{"formula": "HfMoPt4Si6", "sg": "Pm", "xc": "r2SCAN+D3(BJ)", "DOS near EF (about ±0.4 eV) [states/eV per atom]": 0.260}
{"formula": "SrPd3P", "sg": "C2/m, monoclinic", "case": "neutral Vac_Pd (12-fold site), 30-atom cell, from the pure elements", "xc": "r2SCAN meta-GGA", "ΔEf [eV]": 1.36}
{"formula": "Co2AgS4", "sg": "I4_1/amd, tetragonal", "case": "Bi_Ag, 1 in 4", "xc": "AM05", "DOS near EF (about ±0.4 eV) [states/eV per atom]": 0.432}
{"formula": "Pd4AuZn5", "sg": "P4/mmm, tetragonal", "case": "(110)-oriented surface, 8.1 Å film", "xc": "r2SCAN+rVV10+SOC", "remark": "doubtful: it includes the strain energy of another functional's geometry", "surface energy σ [J/m2]": 1.70}
{"formula": "La2NiGaSi2", "sg": "Imm2, orthorhombic", "case": "(010)-oriented surface, 6.3 Å film", "xc": "HSE06 hybrid DFT", "remark": "doubtful: it includes the strain energy of another functional's geometry", "surface energy σ [J/m2]": 1.42}
{"formula": "Ti3V2CN4", "sg": "I4mm, tetragonal", "xc": "r2SCAN+D3(BJ)-ATM", "DOS near EF (about ±0.4 eV) [states/eV per atom]": 0.486}
{"formula": "nickel(II) telluride", "sg": "R3m, rhombohedral", "case": "Se_Te, 1 in 15", "xc": "r2SCAN meta-GGA", "DOS near EF (about ±0.4 eV) [states/eV per atom]": 0.522}
{"formula": "PbSnSSe", "sg": "Pm, monoclinic", "case": "2D sheet, 1 layer", "xc": "HISS", "remark": "doubtful", "ionization potential [eV]": 5.49}
{"formula": "Zr3TiWSi3", "sg": "P-6c2, hexagonal", "case": "Sc_Zr, 1 in 12", "xc": "AM05", "DOS near EF (about ±0.4 eV) [states/eV per atom]": 0.579}
{"formula": "BaMgAl2Si", "sg": "Imm2, orthorhombic", "xc": "DFT (PBEsol)", "remark": "without LO-TO splitting", "maximum zone-center phonon frequency (no LO-TO splitting) [cm-1]": 348}
{"formula": "Mg2MnPd3", "sg": "P-3m1, trigonal", "case": "(10-10)-oriented surface, 11.4 Å film", "xc": "DFT (PBEsol)", "remark": "not the ground state", "mean nearest-neighbour (NN) spacing [Å]": 2.616, "distance between the top and bottom atomic planes of the slab [Å]": 10.27, "shortest interatomic contact [Å]": 2.493}
{"formula": "In3Te4", "sg": "R-3m, rhombohedral", "case": "Cl_Te (3-fold site), 1 in 16", "xc": "OFR2", "remark": "doubtful", "DOS near EF (about ±0.4 eV) [states/eV per atom]": 0.252}
{"formula": "Ag3VS3Se", "sg": "R3m, rhombohedral", "case": "neutral vanadium self-interstitial, 32-atom cell", "xc": "DD-RSH-CAM", "remark": "doubtful", "calculated widest gap in the density of states around EF [eV]": 1.484}
{"formula": "Zr4Cu3AuAlGa3", "sg": "R3m", "xc": "DFT (PBEsol)", "calculated band gap Eg [eV]": 0.00}
{"formula": "Co8Cu", "sg": "I4/mmm, tetragonal", "case": "(001)-oriented surface, 7.0 Å film", "xc": "BEEF-vdW", "remark": "doubtful: it includes the strain energy of another functional's geometry", "surface energy σ [J/m2]": 2.37}
{"formula": "ScAuAg", "case": "(110) slab, about 7 Å thick, with Cd for the outermost Ag", "xc": "optB88-vdW", "calculated band gap Eg [eV]": 0.00}